DFT-PBEsol gives RbIO3 [Pmn21] a n(193 nm) of 1.835. BEEF-vdW predicts that RuAu [P-3m1] has a calculated electronic band gap of 0.00 eV.